Formula, Symmetry, Case, Method, Remark, Result
AuSn2, R-3m, +2.25% shear strain between [11-20] and [0001], HISS, doubtful: it relaxed to a cell whose proportions differ from the given one's by over 8%; without LO-TO splitting, top optical phonon 113 cm⁻¹
Ta2CoRu5, I4/mmm, at 3 GPa, PBEsol, -, volume 14 Å³ per atom
Zr4CdGa, I422, -, HSEsol+SOC, -, lowest optical phonon at the zone centre (negative if imaginary) 101.7 cm⁻¹
HfRuI2Br4, C2/m, -, TPSSh, doubtful: it includes the strain energy of another functional's geometry, energy of mixing from HfRuI6 and HfRuBr6 in the P-31m structure 1.014 meV/atom
MgHg3S4, P-43m, -, r2SCAN+rVV10, -, mean electron mass 0.10 electron masses
monoclinic Cu2SiS3, -, -1.5% biaxial strain in the (001) plane, PBEsol, -, "energy relative to the unstrained cell 4.438 meV/atom; mean in-plane stress, positive in tension -2.802 GPa"
NdHI2, P63/mmc, +1.5% shear strain between [11-20] and [0001], r2SCANh, "doubtful: the run may have ended in a false, metastable or unconverged electronic or spin state", calculated band gap 2.1 eV
Mn3Al, Fm-3m, -, r2SCAN+SOC, not the ground state; doubtful, "density of states within about 0.2 eV of the Fermi level 0.855 states/eV per atom; largest spin moment on one atom 3.569 μB; largest orbital moment on one atom, in size 0.006 μB"
PbSn, Pmma, -, HSE06, -, calculated band gap 0.0 eV
Al2AsP, R3m, -, mBJ, -, mean electron mass 0.36 electron masses
CdHg2SnTe4, I-4, -, CAM-B3LYP, -, calculated smallest direct gap 3.822 eV
B2 NiMn, -, +4.5% uniaxial strain along [111], PBEsol, -, lowest optical phonon at the zone centre (negative if imaginary) 219.6 cm⁻¹